First-principles data

compound; symmetry; system; theory; remark; isotropic ⁶¹Ni hyperfine coupling a [MHz]
hexagonal La2O3; P-3m1; Ni on La's site, charge -1, spin 1, about C3v symmetry, nucleus: Ni with 4 O at 2.00 to 2.03 Å, part of the defect and with the most spin; DD-PBE0 on HSE06 geometries; "transition-metal guests' couplings missed their lab check; much of the isotropic part may be the PAW potential's error; the orbital term is left out, and may be large"; 48.1
wurtzite aluminium nitride; -; substitutional Ni on the Al site, charge 0, spin 3/2, about C3v symmetry, nucleus: Ni with 4 N at 1.93 to 1.95 Å, part of the defect and with the most spin; HSE06; "transition-metal guests' couplings missed their lab check; much of the isotropic part may be the PAW potential's error; the orbital term is left out, and may be large"; 59.4
diamond cubic elemental silicon; Fd-3m; Ni–Zn defect pair (Ni_{i}–Zn_{Si}), charge 0, spin 1, about C3v symmetry, nucleus: Ni with 1 Zn at 2.30 Å and 6 Si at 2.48 to 2.59 Å, part of the defect and with the most spin; HSE06; "transition-metal guests' couplings missed their lab check; the ground state is unsure; much of the isotropic part may be the PAW potential's error; the orbital term is left out, and may be large"; 42.3
sinoite (disilicon dinitride oxide); -; substitutional Ni on the Si site, charge +1, spin 5/2, about C1 symmetry, nucleus: Ni with 1 O at 1.75 Å and 3 N at 1.85 to 1.89 Å, part of the defect and with the most spin; r²SCAN on HSE06 geometries; "transition-metal guests' couplings missed their lab check; much of the isotropic part may be the PAW potential's error; the orbital term is left out, and may be large"; 41.8